Pd5Au2Sb (space group I4/mmm), (100) surface, 10.2 Å film
functional: PET-OMat-S (machine-learned potential)
surface energy: 1.15 J/m²

CoPd4Al5 (space group P4/mmm), (101) surface, 11.6 Å film
functional: DFT (PBEsol)
surface energy: 2.06 J/m²

MgPd2Ga intermetallic (space group Fm-3m), (110) facet, 8.7 Å thick layer
functional: r²SCAN-L
remark: doubtful: it includes the strain energy of another functional's geometry
surface energy: 1.00 J/m²

LaSbP2 (space group Cm), (010) surface, 15.9 Å film
functional: r2SCAN meta-GGA
remark: doubtful: the cells may differ in a second way, such as a distortion that only some of them made, so their differences needn't come from the stated change
surface energy: 0.82 J/m²

BaTiV2O8 (space group P-3m1), (10-10) surface, 4.8 Å film
functional: r²SCAN+D3(BJ)
surface energy: 1.98 J/m²

Mg3La2Pd2 intermetallic (space group C2/m), (100) facet, 14.4 Å thick layer
functional: MACE-MPA-0 (machine-learned potential)
surface energy: 0.92 J/m²

Pt3Cu intermetallic (space group R-3m), (11-20) facet, 8.2 Å thick layer
functional: MEAM (force field)
surface energy: 2.05 J/m²

Heusler ThAu2In, (110) facet, 5.0 Å thick layer
functional: r²SCAN+SOC
remark: doubtful: it includes the strain energy of another functional's geometry
surface energy: 1.02 J/m²

MgTaIrZn intermetallic (space group F-43m), (110) facet, 17.7 Å thick layer
functional: DFT-LDA
remark: doubtful: it includes the strain energy of another functional's geometry
surface energy: 2.01 J/m²

Rb2NaMnO4 (space group P21/m), (010) surface, 5.9 Å film
functional: r2SCAN meta-GGA
surface energy: 0.37 J/m²

calcium copper phosphide (CaCu2P2) (space group P4/nmm), (100) facet, 4.0 Å thick layer
functional: BEEF-vdW
remark: doubtful: it includes the strain energy of another functional's geometry
surface energy: 0.75 J/m²

Mg2Pd4AuBi intermetallic (space group R-3m), (11-20) facet, 6.8 Å thick layer
functional: AM05
remark: doubtful: it includes the strain energy of another functional's geometry
surface energy: 1.10 J/m²

LiSrP (space group P63/mmc), (11-20) surface, 4.3 Å film
functional: HSE06 hybrid DFT
surface energy: 0.73 J/m²

ordered Mg0.25Cd0.75S0.25Se0.75 (space group Cm), (010) facet, 8.5 Å thick layer
functional: DFT (PBEsol)
surface energy: 0.35 J/m²

indium bismuth sulfide (InBiS2) (space group P21/m), (010) facet, 11.1 Å thick layer
functional: PET-OMAD-S (machine-learned potential)
surface energy: 0.31 J/m²

titanium vanadium gallium sulfide (Ti2V2GaS8) (space group Imm2), (110) facet, 4.8 Å thick layer
functional: HISS
remark: doubtful: it includes the strain energy of another functional's geometry
surface energy: 0.32 J/m²